First-principles data

CaYSc2 (#99) was studied in DFT-r2SCAN, where its ρλ along the worst axis equals 90.5 ×10⁻¹⁶ Ω m² and its degree of transport spin polarisation equals 4 %. Sr2Au5Ga3 (#115) was studied in DFT-r2SCAN, where its ρλ along the worst axis equals 60.4 ×10⁻¹⁶ Ω m². Mg8Bi (#139) was studied in DFT-r2SCAN, where its ρλ along the worst axis equals 15.2 ×10⁻¹⁶ Ω m². Within DFT-r2SCAN, Zr4Ag5 (I4/mmm) is found to have a ρλ along the worst axis of 19.6 ×10⁻¹⁶ Ω m². Within r2SCAN+rVV10, BiScS2 (#15) is found to have a ρλ along the worst axis of 904 ×10⁻¹⁶ Ω m². Within DFT-r2SCAN, Ba5Sr4In4 (#87) is found to have a ρλ along the worst axis of 51.9 ×10⁻¹⁶ Ω m² and a degree of transport spin polarisation of 6 %. Within DFT-r2SCAN, Ho7Co4InGe12 (#83) is found to have a ρλ along the worst axis of 56.8 ×10⁻¹⁶ Ω m². Within DFT-r2SCAN, C40 TaGe2 (P6422) is found to have a ρλ along the worst axis of 19.8 ×10⁻¹⁶ Ω m². Within DFT-r2SCAN, TaRh3Ga2 (P4/mmm) is found to have a ρλ along the worst axis of 18.0 ×10⁻¹⁶ Ω m². Within DFT-r2SCAN, ScNbAl2 (#123) is found to have a ρλ along the worst axis of 10.7 ×10⁻¹⁶ Ω m². Within r2SCAN+rVV10, PaHSeBr (R3m) is found to have a ρλ along the worst axis of 248 ×10⁻¹⁶ Ω m² and a degree of transport spin polarisation of 100 %. Within DFT-r2SCAN, BaAg10Ga2 (#69) is found to have a ρλ along the worst axis of 22.5 ×10⁻¹⁶ Ω m². Within DFT-r2SCAN, Ca2MnGa3 (#63) is found to have a ρλ along the worst axis of 152 ×10⁻¹⁶ Ω m². Within DFT-r2SCAN, ScNiRhSi3 (#139) is found to have a ρλ along the worst axis of 29.3 ×10⁻¹⁶ Ω m². BaPd4In6 (#121) was studied in DFT-r2SCAN, where its ρλ along the worst axis equals 24.1 ×10⁻¹⁶ Ω m². Within DFT-r2SCAN, La2Pt3Ga4Al (P-4m2) is found to have a ρλ along the worst axis of 35.3 ×10⁻¹⁶ Ω m². HfZr2Ni9 (#123) was studied in DFT-r2SCAN, where its ρλ along the worst axis equals 60.0 ×10⁻¹⁶ Ω m². Ca2Ag7In12 (#174) was studied in DFT-r2SCAN, where its ρλ along the worst axis equals 27.0 ×10⁻¹⁶ Ω m². Co4Ir (Imma) was studied in DFT-r2SCAN, where its ρλ along the worst axis equals 11.9 ×10⁻¹⁶ Ω m² and its degree of transport spin polarisation equals 48 %. GdFeCoSi2 (#119) was studied in DFT-r2SCAN, where its ρλ along the worst axis equals 17.5 ×10⁻¹⁶ Ω m² and its degree of transport spin polarisation equals 2 %. Within DFT-r2SCAN, TaCrAl (#38) is found to have a ρλ along the worst axis of 40.6 ×10⁻¹⁶ Ω m². Ti2InB2 (#65) was studied in DFT-r2SCAN, where its ρλ along the worst axis equals 21.4 ×10⁻¹⁶ Ω m². Rb2MnAlSe4 (#70) was studied in r2SCAN+rVV10, where its ρλ along the worst axis equals 177 ×10⁻¹⁶ Ω m² and its degree of transport spin polarisation equals 100 %. Hf2Cu4ZnAl (#164) was studied in DFT-r2SCAN, where its ρλ along the worst axis equals 31.4 ×10⁻¹⁶ Ω m². Within DFT-r2SCAN, NbNi6Cu (#187) is found to have a ρλ along the worst axis of 22.6 ×10⁻¹⁶ Ω m². Within DFT-r2SCAN, Ni2AuAl3 (#123) is found to have a ρλ along the worst axis of 10.1 ×10⁻¹⁶ Ω m². Pt3Cu5 (Cmmm) was studied in DFT-r2SCAN, where its ρλ along the worst axis equals 11.2 ×10⁻¹⁶ Ω m². Within DFT-r2SCAN, La5MgSn3 (P63/mcm) is found to have a ρλ along the worst axis of 63.4 ×10⁻¹⁶ Ω m² and a degree of transport spin polarisation of 68 %. Within r2SCAN+rVV10, Sr2GaBiP (P21/m) is found to have a ρλ along the worst axis of 320 ×10⁻¹⁶ Ω m². Within DFT-r2SCAN, La2Pt4B (#11) is found to have a ρλ along the worst axis of 71.1 ×10⁻¹⁶ Ω m². Within DFT-r2SCAN, Y7Co4InGe12 (#83) is found to have a ρλ along the worst axis of 57.0 ×10⁻¹⁶ Ω m². Within DFT-r2SCAN, Mo3OsBe8 (#156) is found to have a ρλ along the worst axis of 17.4 ×10⁻¹⁶ Ω m².